Calculated properties

## kesterite ZnAg$_2$GeS$_4$ (I$\bar{4}$)
DFT-r2SCAN results
volume: 21.5 Å³ per atom